crystal; space group; system; method; remark; result; experiment
Zr2PdAl3; R-3m, no. 166; -; PBEsol; -; "lowest optical phonon frequency at Γ (imaginary shown as negative) 115.2 cm-1; ρph(300 K) in the ab plane 69.02 μΩ·cm; phonon-limited electrical resistivity ρc at 300 K 40.45 μΩ·cm; λ 0.424; mean free path of electrons at 300 K 3.454 nm"; -
ordered TiTaSi0.25Ge0.75; Amm2, no. 38; ε_biax = +2.4% in the (100) plane, all other strains zero; PBEsol; -; lowest optical phonon frequency at Γ (imaginary shown as negative) -47.54 cm-1; -
LaIrZn; P-6m2; -; PET-OMat-S (machine-learned potential); -; lowest optical phonon frequency at Γ (imaginary shown as negative) 63.54 cm-1; -
ZnAl2Se4 (zinc aluminum selenide); I-42m, no. 121; -; PET-MAD-S 1.6+D3(BJ) (machine-learned potential); -; lowest optical phonon frequency at Γ (imaginary shown as negative) 91.47 cm-1; -
Mo4V2C3; P31m, no. 157; -; HSE06; -; lowest optical phonon frequency at Γ (imaginary shown as negative) 188.8 cm-1; -
SrInGe; C2/m, no. 12; -; SevenNet-0 (machine-learned potential); -; lowest optical phonon frequency at Γ (imaginary shown as negative) 47.68 cm-1; -
Ca2PtIn; P4/mmm, no. 123; -; HSE06; doubtful: it relaxed to a cell whose proportions differ from the given one's by over 8%; lowest optical phonon frequency at Γ (imaginary shown as negative) 65.21 cm-1; -
LaAgO; P4/nmm, no. 129; -; HSE06; -; lowest optical phonon frequency at Γ (imaginary shown as negative) 43.93 cm-1; -
Ta2VCo2Cu; C2/m, no. 12; -; r2SCAN; -; lowest optical phonon frequency at Γ (imaginary shown as negative) 88.44 cm-1; -
In7N2P4As; R3m, no. 160; -2.25% [11-20] uniaxial strain; r2SCAN; -; lowest optical phonon frequency at Γ (imaginary shown as negative) 28.23 cm-1; -
Cu2AuZn3; P4/mmm, no. 123; -; PET-OMAD-S (machine-learned potential); doubtful: it relaxed to a cell whose proportions differ from the given one's by over 8%; lowest optical phonon frequency at Γ (imaginary shown as negative) 76.02 cm-1; -
TiCu3; Pm-3m, no. 221; -; HSE06; doubtful; lowest optical phonon frequency at Γ (imaginary shown as negative) 115.3 cm-1; -
Hg2MgZn3S6; Cm; +4.5% shear strain between [001] and [010]; PET-OMat-S (machine-learned potential); -; lowest optical phonon frequency at Γ (imaginary shown as negative) 22.35 cm-1; -
TaRh2; Cmmm, no. 65; +0.8% (001) biaxial strain; PBEsol; -; lowest optical phonon frequency at Γ (imaginary shown as negative) 91.40 cm-1; -
Mg5ZnO6; P-3m1, no. 164; +1.5% (0001) biaxial strain; PBEsol; -; "lowest optical phonon frequency at Γ (imaginary shown as negative) 97.38 cm-1; lattice thermal conductivity (κxx + κyy + κzz)/3 at 300 K 11.28 W/(m·K); κph(300 K) perpendicular to the c axis 13.41 W/(m·K); κph ∥ c at 300 K 7.005 W/(m·K); mean κ_lat of the monoisotopic crystal at T = 300 K 11.73 W/(m·K)"; -
Sc2GeTe; R3m, no. 160; -; PBEsol; -; "lowest optical phonon frequency at Γ (imaginary shown as negative) 115.5 cm-1; ρph(300 K) in the ab plane 34.68 μΩ·cm; phonon-limited electrical resistivity ρc at 300 K 28.85 μΩ·cm; λ 0.173; mean free path of electrons at 300 K 12.51 nm"; -
ordered Mg0.25Zn0.75S0.625Se0.375; P3m1, no. 156; -; r2SCAN; -; "lowest optical phonon frequency at Γ (imaginary shown as negative) 26.07 cm-1; lattice thermal conductivity (κxx + κyy + κzz)/3 at 300 K 11.41 W/(m·K); κph(300 K) perpendicular to the c axis 13.28 W/(m·K); κph ∥ c at 300 K 7.652 W/(m·K); mean κ_lat of the monoisotopic crystal at T = 300 K 11.96 W/(m·K)"; -
Ti2RhPdGa2; P-6m2, no. 187; -; PBEsol; -; "lowest optical phonon frequency at Γ (imaginary shown as negative) 51.15 cm-1; ρph(300 K) in the ab plane 32.29 μΩ·cm; phonon-limited electrical resistivity ρc at 300 K 16.56 μΩ·cm; λ 0.379; mean free path of electrons at 300 K 5.513 nm"; -
ScRhPt2; P4/mmm, no. 123; -; PBEsol; -; "lowest optical phonon frequency at Γ (imaginary shown as negative) 122.3 cm-1; ρph(300 K) in the ab plane 11.58 μΩ·cm; phonon-limited electrical resistivity ρc at 300 K 11.85 μΩ·cm; λ 0.323; mean free path of electrons at 300 K 7.769 nm"; -
Ta2Se; P4/nmm, no. 129; -0.8% [110] uniaxial strain; HSE06+D3(BJ); -; lowest optical phonon frequency at Γ (imaginary shown as negative) 68.48 cm-1; -
HfMo3N4; I4/mmm; -; MACE-MPA-0 (machine-learned potential); -; lowest optical phonon frequency at Γ (imaginary shown as negative) -158.4 cm-1; -
KYS2; R-3m, no. 166; +1% (11-20) biaxial strain; r2SCAN; -; "lowest optical phonon frequency at Γ (imaginary shown as negative) 100.8 cm-1; mean electronic dielectric constant ε∞ 4.389; directionally averaged long-wavelength refractive index 2.095"; -
BaTl2S4; Cccm, no. 66; -; PBEsol; -; lowest optical phonon frequency at Γ (imaginary shown as negative) 30.82 cm-1; -
AgAlS2 (silver thioaluminate); P63/mmc, no. 194; -; r2SCAN+D4; -; "lowest optical phonon frequency at Γ (imaginary shown as negative) 13.01 cm-1; mean electronic dielectric constant ε∞ 6.407; directionally averaged long-wavelength refractive index 2.531; signed birefringence (nε − nω) 0.245"; AgAlS2 (chalcopyrite, I-42d): refractive index = 2.3
BeCd2O3; Imm2, no. 44; -; PBEsol; -; lowest optical phonon frequency at Γ (imaginary shown as negative) 64.50 cm-1; -
SnTe (stannous telluride); Pnma, no. 62; 4 GPa; LDA; -; lowest optical phonon frequency at Γ (imaginary shown as negative) 26.97 cm-1; -
PbS2; P42/mnm; -; vdW-DF3-opt2; -; lowest optical phonon frequency at Γ (imaginary shown as negative) -88.82 cm-1; -
TiCrRu5Ir; Amm2, no. 38; 8 GPa; r2SCAN; -; lowest optical phonon frequency at Γ (imaginary shown as negative) 108.1 cm-1; -
LuInS2; R3m; -; PET-OMAD-S (machine-learned potential); -; lowest optical phonon frequency at Γ (imaginary shown as negative) 49.53 cm-1; -
NiAs-type SnCu; P63/mmc; -; r2SCAN; -; lowest optical phonon frequency at Γ (imaginary shown as negative) 109.1 cm-1; -
ZnAg2SnTe4; I-42m, no. 121; -; MACE-MPA-0 (machine-learned potential); -; lowest optical phonon frequency at Γ (imaginary shown as negative) 33.95 cm-1; -
Zr2MoCu; P4/mmm, no. 123; fixed Zr2MoAu cell; PBEsol; -; lowest optical phonon frequency at Γ (imaginary shown as negative) 93.04 cm-1; -